Computed values

Q: What does DFT-r2SCAN give for PSTh (P4/nmm, No. 129)?
A: The volume is 21.6 Å³/atom.

Q: What does r2SCAN+rVV10 give for BaSe·2H$_{2}$O (P4mm, No. 99)?
A: The volume is 13.4 Å³/atom.